Simulation summary

SrTc$_2$O$_6$ in P4$_2$/mnm | DFT (r2SCAN) | misfit strain for the best symmetry-preserving match to Ni(001): 1.2 % | minimum coincidence cell area A$_{min}$ on Ni(001) (misfit ≤ 2%): 24 Å² | ε$_{misfit}$ for the best simple lattice match to Ni(001) without symmetry breaking: 1.2 % | strain ε at the optimal simple lattice match with Ni(001): 1.2 %
Na$_2$Mn$_8$O$_9$ in I$\bar{4}$m2 | DFT (r2SCAN) | misfit strain for the best symmetry-preserving match to Ni(001): 0.6 % | minimum coincidence cell area A$_{min}$ on Ni(001) (misfit ≤ 2%): 12 Å² | ε$_{misfit}$ for the best simple lattice match to Ni(001) without symmetry breaking: 0.6 % | strain ε at the optimal simple lattice match with Ni(001): 0.6 %